Within optB88-vdW//rev-vdW-DF2, Al(N(CH3)2)Cl adsorbed on Al-terminated γ-TiAl(110) (remark: the same calculation in rev-vdW-DF2 missed its lab check) is found to have a formation energy (against Al(s), CH4(g), NH3(g), HCl(g) and H2(g)) of -1.66 eV.
the isolated neutral Kr–Rh diatomic system (zero of energy at infinitely separated atoms, lowest electronic state obtained) was studied in scalar-relativistic r2SCAN (remark: not checked against measurements), where its interaction energy (2.2 Å apart) equals 0.581 eV, its interaction energy (2.4 Å apart) equals 0.250 eV, its interaction energy (2.6 Å apart) equals 0.168 eV, its interaction energy (2.8 Å apart) equals 0.034 eV and its interaction energy (3 Å apart) equals -0.017 eV.
Within r2SCAN+rVV10, the reaction Hf(NMe2)4 → C8H23HfN4* + H* (by C-H scission; Hf(NMe2)4 = tetrakis(dimethylamido)hafnium) at a full inhibitor layer of hexafluoroacetylacetone (enol) (bound by Hhfac → C5HO2F6* + ½ H2; 2.7 per nm²) on bare Cu(111) (1.48 nm² cell) (remark: not checked against measurements; the inhibitors move aside, over an unknown barrier) is found to have a transition-state energy (relative to the separated reactants) of 0.18 eV, an activation barrier (from the adsorbed state) of 0.82 eV and a reaction energy (from the separated reactants to the adsorbed products) of -0.23 eV.
interstitial H near the Si0.75Ge0.25/Si(001) interface, with the Si0.75Ge0.25 pseudomorphic (6.8 Å deep in the Si from interface 1, bonds to 2 Si at charge +1 vs. 1 Si at charge -1) was studied in TASK (remark: one site in one model; shallow levels aren't counted), where its stable charge with the Fermi level at the VBM of Si0.75Ge0.25 equals 1 e and its stable charge with the Fermi level at the CBM of Si0.75Ge0.25 equals -1 e.
Within r2SCAN+rVV10, the etch step (*Si)2(*SiH)Si(OH) + HF(g) + H2O(g) → (*Si)(*SiH)SiF(OH) + *SiH + H2O(g) (HF breaking the Si-Si back bond, with H2O as the proton's relay) on Si(100)-(2×1) bearing one H and one OH per dimer, with the OH groups lined up along one side of the row (lateral cell area of 1.18 nm²) is found to have a lower bound on the transition state's imaginary frequency of 129 cm-1.
Within r2SCAN-D4//PBE0-D3(BJ), the gas-phase reaction WCp2H2 + NH3 → WCp2H(NH2) + H2 (remark: not checked against measurements; the barrier from the reactants' complex may be much higher) is found to have an activation enthalpy at 298 K (one step, from separated reactants) of 229.7 kJ/mol.
rock salt Al0.83Sc0.17N with compensating vacancies on 2.08% of the cation sites and compensating vacancies on 2.08% of the N sites (stress-free, one quasi-random Al39Sc8N47 cell) was studied in HSE06 on r2SCAN+rVV10 geometries (remark: the same calculation in r2SCAN+rVV10 missed its lab check), where its energy relative to the wurtzite phase equals 154.5 meV per formula unit.
Within optB88-vdW//rev-vdW-DF2, the reaction cyclo[CH(SiCl2)CHCHCHCH]* → (Cp)* + SiCl2* on Si-terminated ZrSi2(021) (axes c < a < b) (remark: the same calculation in rev-vdW-DF2 missed its lab check) is found to have an activation barrier from the adsorbed reactant of 0.50 eV.